AlGa2P3 [Imm2], at 8 GPa / r2SCAN / average volume per atom: 18.8 A^3/atom